With CCSD(T)//ωB97X-D3(BJ), we obtain for ion-pair production in the gas phase (e + AsF<sub>2</sub>Cl → AsFCl⁺ + F⁻ + e) (remark: not checked against measurements) a 0 K thermochemical limit for the reaction of 10.23 eV. Calculations on Si–O bond cleavage in Si(OH)<sub>3</sub>-OH by H<sub>3</sub>PO<sub>4</sub> with H<sub>3</sub>O⁺ in aqueous solution (3 extra explicit H2O, [preassociated etchant] = 1 M, associative mechanism) with B3LYP-D4/C-PCM (remark: this method missed its lab check) yield a free energy difference at 25 °C between the two points that fix the ωB97M-V barrier (upper minus lower) of 37.0 kJ mol⁻¹. With ωB97M-V/C-PCM//B3LYP-D4, we obtain for the splitting of the silicon model compound SiH<sub>2</sub>(OH)-SiF<sub>3</sub> at the Si-Si bond by the OH⁻ anion in water (plus 3 explicit H2O, etchant conc. 1 M, proceeding associatively) (remark: this method missed its lab check) an activation free energy at 25 °C (largest rise from the reactants or any earlier minimum) of 52.8 kJ mol⁻¹ and a log10 of the per-bond transition state theory rate in s⁻¹ at 25 °C in 1 M etchant of 3.6. Calculations on Sb6 cluster on Ru(0001) (most stable configuration found, no reaction with the surface) with r²SCAN+rVV10 (remark: this method missed its lab check; a larger cell may hold a lower, longer shape) yield a −E<sub>form</sub> per atom of the adsorbed cluster, relative to isolated adatoms (positive = stable) of -0.04 eV, an E<sub>b</sub> = (E<sub>slab</sub> + n E<sub>atom</sub> − E<sub>cluster</sub>/slab)/n of 4.67 eV, a reaction energy for dissociation into adsorbed fragments of 4 and 2 atoms of -0.34 eV and a reaction energy for dissociation into adsorbed fragments of 3 and 3 atoms of -0.48 eV. Calculations on interstitial hydrogen near the interface between Si<sub>4</sub>O<sub>5</sub>N<sub>2</sub> and Si(001) (4.3 Å from interface 1 in a-Si<sub>4</sub>O<sub>5</sub>N<sub>2</sub>, bonded to 1 N for q = +1 and to 1 Si for q = -1) with HSE06 (remark: one site in one model; one charge is only metastable; this method missed its lab check) yield a Fermi energy relative to the Si VBM at which charge states +1 and 0 are equally stable of 1.74 eV, a trap level depth E<sub>c</sub> − E<sub>t</sub> for the +1/0 transition, relative to E<sub>c</sub> of silicon of -0.62 eV, a +1/0 CTL referenced to the VBM of amorphous Si<sub>4</sub>O<sub>5</sub>N<sub>2</sub> of 4.10 eV, a depth of the (+1/0) defect level below the conduction band edge of amorphous Si<sub>4</sub>O<sub>5</sub>N<sub>2</sub> of 1.90 eV, a Fermi energy relative to the Si VBM at which charge states 0 and -1 are equally stable of -0.43 eV and a trap level depth E<sub>c</sub> − E<sub>t</sub> for the 0/-1 transition, relative to E<sub>c</sub> of silicon of 1.56 eV. Calculations on e + Te(CF<sub>3</sub>) → CF<sub>3</sub>+ + Te- + e (ion-pair production, gas phase) with B2GP-PLYP-D3(BJ)//ωB97X-D3(BJ) (remark: not checked against measurements) yield a 0 K thermochemical limit for the reaction of 9.30 eV. With ωB97M-V//ωB97X-D3(BJ), we obtain for the gas-phase dissociation GeH3(tBu)⁺ → GeH2(tBu)⁺ + H (remark: not checked against measurements) a reaction energy for dissociation at 0 K of 1.84 eV. With RPBE on r²SCAN geometries, we obtain for one impact of a neutral 25 eV Ar atom on F- and NH-containing amorphous Si<sub>3</sub>N<sub>4</sub> after atomic rearrangement (incident along the normal, aimed at a point 0.1 Å from the middle of the widest gap between the top atoms, on a line that passes 0.24 Å from H 1.7 Å below the top and 0.37 Å from N 2.5 Å below the top, slab at 0 K, at the moment of the greatest force on the projectile) (remark: not checked against measurements; one trajectory, not a mean; a learned potential made the glass) a potential energy referenced to the undisturbed surface and a distant projectile of 8.60 eV. Calculations on a layer of adsorbed C<sub>6</sub>H<sub>6</sub> on aluminum-terminated Al<sub>3</sub>Ti (110) (slab cell with a surface area of 1.87 nm²) with r²SCAN+rVV10//rev-vdW-DF2 (remark: not checked against measurements; at best metastable in rev-vdW-DF2; a forced packing, past saturation) yield an average binding energy per adsorbate at 4.3 per nm², with negative meaning bound of 1.04 eV. With B2GP-PLYP-D3(BJ)//ωB97X-D3(BJ), we obtain for gaseous TiH⁻ (triplet, anion of: titanium monohydride) (remark: the singlet is spin-contaminated, so the true gap is probably about twice this) an electronic energy of the singlet state with respect to the triplet state of 0.54 eV. Calculations on an isolated Rh⁰–Ir⁰ atom pair (most stable electronic state found, E = 0 for the dissociated atoms) with scalar-relativistic LDA (remark: not checked against measurements) yield an interatomic potential at 0.9 Å of 403.4 eV and an interatomic potential at 1 Å of 240.3 eV. With r2SCAN, we obtain for W (space group Im-3m) (in compression along [111], other stresses relaxed) a transverse strain ε_[1-10] under an applied compressive strain of 12% of 3.5 %, a transverse strain ε_[1-10] under an applied compressive strain of 14% of 4.1 % and a transverse strain ε_[1-10] under an applied compressive strain of 16% of 4.8 %. Calculations on substitutional Sn on the C site (Sn<sub>C</sub>) in 4H-SiC (4H, C h-site, charge state 0, isotropic average) with r²SCAN + T-matrix and Boltzmann transport (remark: this method missed its lab check; rough, as it's largely extrapolated to long waves) yield a phonon thermal conductivity at 300 K and a defect density of 1 × 10²¹ cm⁻³ of 47.5 W/m·K. Calculations on the gas-phase reaction Al(CH3CH(CH3)O)Cl2 → Al(CH3CH(CH3)O)Cl + Cl with a collision-limit estimate on CCSD(T)//PBE0-D3(BJ) with Lindemann falloff (remark: not checked against measurements) yield an upper-limit log10 k (k in s⁻¹) at 300 °C with 100 Pa of N<sub>2</sub> as bath gas of -27.3. Calculations on the reaction SiHOCH(CH2N(CH3)2)(CH3)* → SiOCH(CH2N(CH3)2)(CH3)* + H* on Ni/Si-terminated NiSi(111) with r²SCAN+rVV10//rev-vdW-DF2 (remark: the same calculation in rev-vdW-DF2 missed its lab check; the surface itself rearranges; the saddle has no imaginary mode on a rigid slab) yield a barrier height from the adsorbed reactant to the transition state of 0.35 eV. Calculations on a Zn atom (bonded to 4 O; 3.62 Å from the defect) at an O vacancy holding one H (charge -1; as H on metal; the missing O was bonded to 1 In, 1 Ga and 1 Zn; nearest metals Zn at 1.9 Å, In at 2.2 Å, Ga at 2.4 Å, Ga at 3.0 Å and Ga at 3.4 Å) in In-Ga-Zn oxide (amorphous, 2:1:1 metal atomic ratio) with r2SCAN (remark: such values missed their lab check; a learned potential made the glass; metals trap two of the electrons, and in HSE06 such forms are almost never as stable as charge +1; includes a lasting rearrangement of the glass) yield a ⁶⁷Zn quadrupolar coupling constant C_Q of 20.5 MHz and a η (EFG) of 0.80. Calculations on solid Al(C17H32N3)(Me)2 (C17H32N3 has SMILES CCN(CC)C(=NC1CCCCC1)[N-]C1CCCCC1) (crystalline molecular solid, C2/c symmetry, primitive-cell Z = 2) with PBE0-D4//rev-vdW-DF2 (remark: the same calculation in rev-vdW-DF2 missed its lab check on differences between like compounds; melting and decomposition are ignored; this method overstates metal-organics' vapor pressures, on average over tenfold) yield a decadic logarithm of the saturation pressure p<sub>sat</sub> in Pa at 25 °C of -2.3, a decadic logarithm of the saturation pressure p<sub>sat</sub> in Pa at 150 °C of 3.6, a decadic logarithm of the saturation pressure p<sub>sat</sub> in Pa at 200 °C of 5.1, a decadic logarithm of the saturation pressure p<sub>sat</sub> in Pa at 250 °C of 6.2 and a subl. temp. (VP = 1 mmHg) of 382 K. Calculations on substitutional Co (Co<sub>Rh</sub>) in Rh (space group No. 225) with PBEsol yield an on-site magnetic moment of the Co point defect, component along the net moment of the supercell of 1.59 Bohr magnetons. Calculations on substitutional Be (Be<sub>Si</sub>) in diamond cubic Si (space group No. 227) (tetrahedral T<sub>d</sub> center with net charge -2) with HSE06 at r²SCAN's lattice yield an average Be–Si bond length (4 bonds of the defect Be, 64-site supercell, single k-point) of 2.211 Å. With r²SCAN + spin-orbit coupling, we obtain for ScRe2 (space group P63/mmc) (r2SCAN structure) a mean Fermi velocity v<sub>F</sub> of 4.15 ×10⁵ m/s. With optB88-vdW//rev-vdW-DF2, we obtain for the reaction Ir(acac)3(g) + 3/2 SiH4(g) → Ir(s) + 3/2 SiH3OC(CH3)(CHC(CH3)(O))(g) + 3/2 Hacac(g) (Hacac: acetylacetone (enol), acac: acetylacetonate) (remark: this method missed its lab check, putting depositions too far uphill) a ΔE<sub>el</sub> for the reaction of -1.34 eV, a reaction free energy at 200 °C with each gas at 1 bar of -2.04 eV, a reaction free energy at 300 °C with each gas at 1 bar of -2.20 eV and a reaction free energy at 400 °C with each gas at 1 bar of -2.35 eV. Calculations on a C–vacancy defect pair (C<sub>O</sub>–Va<sub>O</sub>) in baddeleyite (ZrO<sub>2</sub>) (charge 0, on the O site with 3 Zr at 2.05 to 2.16 Å and the O site with 4 Zr at 2.15 to 2.27 Å, atom: O with 4 Zr at 2.05 to 2.31 Å, 4.1 Å from the defect) with r²SCAN ΔSCF (remark: such values missed their lab check) yield an O 1s binding energy shift with respect to the corresponding site in the pristine bulk of 0.36 eV, an O 1s core-level binding energy shift relative to the average over O sites in the perfect crystal of 0.59 eV, an initial-state component of the oxygen 1s XPS chemical shift, referenced to the same crystallographic site in the defect-free host of 0.36 eV and a final-state term of the O 1s CLS (referenced to the equivalent site in the defect-free bulk) of 0.00 eV. Calculations on the band of the bend of CH bonded to two C (the 5th highest in wavenumber of 7 such; one mode per cell) at the reacting site after the step O-H* + SiPh(OMe)3 → O-SiPh(OMe)2* + MeOH on α-cristobalite SiO2(101) with 4.9 single silanols per nm² (1.6 nm² cell) with rev-vdW-DF2 (remark: not checked against measurements; the product may have lower forms) yield a surface-normal component of the infrared intensity per cell of 0.0 km/mol. With r²SCAN+rVV10, we obtain for an inhibitor layer of butanal (bound by butanal → C4H8O*) on Cu<sub>2</sub>O(100) slab with 5.6 bridge-bonded OH per nm² (native Cu oxide model) (in-plane cell area 1.43 nm²) (remark: this method missed its lab check on layers' densities and losses; sensitive to the site; this layer may not form) a θ<sub>sat</sub>, until sites run out or further molecules gain over 0.5 eV less than the first of 5.6 molecules per nm². With LAK on r²SCAN geometries, we obtain for an O atom (bonded to 2 In and 2 Ga; 2.71 Å from the defect) at an O vacancy (charge 0; the missing O was bonded to 1 In and 2 Ga; nearest metals Ga at 1.2 Å, In at 1.9 Å, Ga at 2.1 Å, Ga at 3.3 Å and Zn at 3.4 Å) in In-Ga-Zn oxide (amorphous, 2:1:2 metal atomic ratio) (remark: such values missed their lab check; a learned potential made the glass; it may ionize in a larger cell) a ¹⁷O NMR quadrupolar coupling parameter C_Q of -2.91 MHz. Calculations on the reaction CH3Cl* → CH3* + Cl* on Si-terminated NiSi2(111) with RPBE//rev-vdW-DF2 yield an E<sub>TS</sub> relative to the gas-phase reactant of 1.18 eV. Calculations on tetrakis(dimethylamido)hafnium adsorbed on a full inhibitor layer of 1,2,4-triazole (bound by triazole → C2H2N3* + ½ H2; 5.4 per nm²), less one molecule per cell, on pristine Cu(111) (1.48 nm² surface unit cell, gas-phase pressure of 10 Pa) with transition-state theory on optB88-vdW//r²SCAN+rVV10 (remark: not checked against measurements; a better pose may have been missed; the inhibitors move aside, over an unknown barrier; with estimated vibrations) yield a log10 of the equilibrium site occupancy (fraction of sites) by the intact molecule at 250 °C, neglecting reactions of -3.3. Calculations on (Y, Al) co-substituted perovskite SrTiO<sub>3</sub> (2 Y on Sr sites and 2 Al on Ti sites per 8 formula units) (single stress-free SQS cell, P1, axes a<sub>pc</sub> ≤ b<sub>pc</sub> ≤ c<sub>pc</sub>) with PBEsol on r²SCAN+rVV10 geometries (remark: not checked against measurements) yield a site-averaged aa component of the Y Born effective charge tensor of 3.86 e, a mean Born charge of yttrium in the b direction of 4.03 e, an average Born effective charge of Y along the c axis of 3.88 e, a site-averaged aa component of the Sr Born effective charge tensor of 2.59 e, a mean Born charge of strontium in the b direction of 2.55 e and an average Born effective charge of Sr along the c axis of 2.61 e. With B2GP-PLYP-D3(BJ)//ωB97X-D3(BJ), we obtain for the gas-phase dissociation Ti(allyl)Cl3 → TiCl3 + allyl (remark: not checked against measurements) a bond cleavage energy at 0 K of 2.03 eV. With PBEsol, we obtain for polar orthorhombic (Pca21) HfO<sub>2</sub> (0% biaxial strain relative to the polar phase's (001) plane, lowest-energy orientation for this phase) (remark: not checked against measurements) an energy referenced to the polar Pca21 film of 0.0 meV per formula unit. Calculations on one Ir atom on free-standing graphene with a divacancy whose 4 rim atoms are replaced by O with HSE06+rVV10 on r²SCAN+rVV10 geometries (remark: the same calculation in r2SCAN+rVV10 missed its lab check; a lower state that displaces an atom of the sheet isn't counted) yield a depth of the deepest binding site below the free-atom energy (positive if bound) of 2.44 eV and an energy of the most strongly bound site measured from the adatom state on the pristine sheet of -1.26 eV. With HSE06, we obtain for monoclinic (P21/c) HfO2 with B on 12.5% of the cation sites and compensating vacancies on 3.12% of the O sites (stress-free, one quasi-random Hf28B4O62 cell) an ε<sub>r</sub>^S (static, mean) of 15.2, a lowest eigenvalue of the clamped static dielectric tensor of 13.4, a middle principal static relative permittivity at fixed strain of 15.4 and a largest eigenvalue of the static dielectric tensor at fixed strain of 16.8.